Within r2SCAN ΔSCF on r2SCAN+rVV10 geometries, a surface Rh atom (bonded to 9 Rh, and to Si of the adsorbate; level with the adsorbate-free surface's top heavy atom) beside intact adsorbed SiH(NMe2)3 on clean Rh(111) surface (adsorption density 1.01 nm⁻²) (remark: its lab check passed, but had no case like this; partly dissociated, with a bond stretched by over 18%; at best metastable, as a reacted form is lower) is found to have a core-level Rh 3d5/2 binding energy (from the Fermi level, calibrated to one measured line) of 307.07 eV, a core-level Rh 3d5/2 binding-energy shift (relative to the substrate's own line) of -0.15 eV, an initial-state part of the Rh 3d5/2 shift (relative to the substrate's own line) of -0.43 eV and a final-state (screening) part of the Rh 3d5/2 shift (relative to the substrate's own line) of 0.28 eV.